crystal  system  method  remark  local s spin magnetization inside the PAW sphere [electrons]  on-site p spin magnetisation within the PAW radius [electrons]  net spin of d character in the atom's projector augmented-wave sphere [electrons]
low-density a-InGaZnO4 model with ρ = 4.75 g·cm⁻³  Ga atom (neighbours O at 1.87, 1.90 and 1.92 Å; nearest metal Ga at 2.81 Å; 1.77 Å from the defect) with the most spin in its sphere at an O vacancy (charge +1; the missing O was bonded to 1 Ga and 2 Zn; nearest metals Ga at 1.8 Å, Zn at 2.6 Å, Zn at 2.8 Å, In at 3.0 Å and Ga at 3.7 Å)  DFT-r2SCAN  a learned potential made the glass; this form is never the stable one in HSE06  0.152  0.117  0.005